DFT results

4H-SiC in P63mc, Al on Si's site next to Ge on Si's site, 4H polytype, charge 0, spin 1/2, on the hexagonal site of Si and the hexagonal site of Si, about C1 symmetry, nucleus: C with 2 Si at 1.84 to 1.85 Å, 1 Ge at 1.95 Å and 1 Al at 1.99 Å, 3.17 Å from the atom with the most spin / PBEsol on HSE06 geometries (remark: probably depends on the cell's size) / A_iso(¹³C): 7.32 MHz / ¹³C anisotropic hyperfine parameter b (A∥ = a + 2b): 9.63 MHz / integrated spin magnetization in the atom's Voronoi volume: 0.096 electrons
C in Fd-3m, no. 227, Al–vacancy defect pair (Al_C–V_C), charge -2, spin 1/2, about C2h symmetry, nucleus: C with 4 C at 1.53 to 1.55 Å, 2.45 Å from the atom with the most spin, mean of 4 alike / PBEsol on HSE06 geometries (remark: not a gapped ground state in this method) / A_iso(¹³C): 6.09 MHz / ¹³C anisotropic hyperfine parameter b (A∥ = a + 2b): 1.53 MHz / integrated spin magnetization in the atom's Voronoi volume: 0.010 electrons